DFT results

compound	space group	case	theory	remark	surface formation energy [J m⁻²]
(010)-oriented Ag2CdS3SeSi surface	Cm, #8	7.8 Å thick film	MACE-MPA-0+D3(BJ) (machine-learned potential)	-	0.56
La2RhSe	R-3m	(11-20) surface, 4.1 Å film	AM05	doubtful: it includes the strain energy of another functional's geometry	0.87
(010)-oriented Ge5S2SeTe2 surface	Cm, #8	4.0 Å thick film	WC	doubtful: it includes the strain energy of another functional's geometry	0.32
(10-10)-oriented IrPt2 surface	P-3m1, #164	16.7 Å thick film	DFT-LDA	doubtful: it includes the strain energy of another functional's geometry	2.50